DFT results

CoNi<sub>2</sub> (Immm, #71), neutral vacant nickel site, 27-site supercell, μ_Ni at the Ni-rich limit; MACE-MPA-0 (machine-learned potential); E<sub>form</sub> 1.7 eV
Hf<sub>2</sub>O<sub>8</sub>SiTi (Cmm2, #35), neutral vacant oxygen site (site 2 of 4), 24-atom supercell, referenced to the pure elements; PBEsol; E<sub>form</sub> 6.0 eV
Cs<sub>2</sub>Te<sub>3</sub> (Immm, #71), neutral vacant tellurium site (4-fold site), 35-site supercell, μ_Cs at the Cs-rich limit; LDA (remark: doubtful: it includes the strain energy of another functional's geometry); E<sub>form</sub> 0.5 eV
Li2CaGe (Fm-3m), neutral Li interstitial, 64-atom cell, from the pure elements; LAK (remark: doubtful: it includes the strain energy of another functional's geometry); E<sub>form</sub> 2.8 eV
Hf<sub>3</sub>S<sub>8</sub>Te<sub>2</sub>Zr<sub>2</sub> (P-3m1, #164), neutral sulfur antisite on the tellurium site, 45-atom supercell, referenced to the pure elements; optB88-vdW (remark: doubtful: it includes the strain energy of another functional's geometry); E<sub>form</sub> -1.4 eV
AuGaNi<sub>2</sub> (P4/mmm, #123), neutral gold antisite on the nickel site, 32-atom supercell, referenced to the pure elements; WC (remark: doubtful: it includes the strain energy of another functional's geometry); E<sub>form</sub> 0.6 eV
CuHf<sub>2</sub>InO<sub>6</sub> (R3, #146), neutral vacant indium site, 40-atom supercell, referenced to the pure elements; PET-OMat-S+D3(BJ) (machine-learned potential); E<sub>form</sub> 3.3 eV
KAgSiF6 (P312), neutral O interstitial, 27-atom cell, from the pure elements; MACE-MPA-0 (machine-learned potential); E<sub>form</sub> 1.6 eV
IrMg<sub>3</sub>Pt<sub>2</sub>Y<sub>3</sub> (P31m, #157), neutral interstitial iridium, 27-atom supercell, referenced to the pure elements; HSE06 (remark: doubtful: it includes the strain energy of another functional's geometry); E<sub>form</sub> 1.6 eV
Pb<sub>4</sub>S<sub>2</sub>SeTe (Pm, #6), neutral sulfur antisite on the selenium site, 32-atom supercell, referenced to the pure elements; optB88-vdW; E<sub>form</sub> -0.2 eV
Y5ZrSb6 (C2/m), neutral Y interstitial, 36-atom cell, from the pure elements; AM05 (remark: doubtful: it includes the strain energy of another functional's geometry); E<sub>form</sub> 2.3 eV
CuF<sub>11</sub>NaZr<sub>2</sub> (P-1, #2), neutral interstitial zirconium, 30-atom supercell, referenced to the pure elements; PBEsol; E<sub>form</sub> -3.6 eV
CdSnO2 (Pmm2), neutral Cd-on-Sn antisite (site 1 of 2), 24-atom cell, from the pure elements; mBEEF (remark: doubtful: it includes the strain energy of another functional's geometry); E<sub>form</sub> 1.2 eV
CdHg<sub>7</sub>S<sub>4</sub>Se<sub>4</sub> (Pm, #6), neutral sulfur antisite on the selenium site (site 1 of 4), 32-atom supercell, referenced to the pure elements; LDA (remark: doubtful: it includes the strain energy of another functional's geometry); E<sub>form</sub> 0.0 eV
C<sub>2</sub>SbSiTi<sub>4</sub> (P-6m2, #187), neutral silicon antisite on the carbon site, 32-atom supercell, referenced to the pure elements; HSE06 (remark: doubtful: it includes the strain energy of another functional's geometry); E<sub>form</sub> 3.1 eV
IrSiTa (Pnma, #62), neutral vacant iridium site, 24-atom supercell, referenced to the pure elements; vdW-DF-C09 (remark: doubtful: it includes the strain energy of another functional's geometry); E<sub>form</sub> 2.8 eV